LiCaScF6 [P-31c] | the RPA on formation and cohesion (on PBEsol's orbitals) | ACFDT-RPA formation energy: -3.88 eV/atom | cohesive energy in the random-phase approximation: 5.01 eV/atom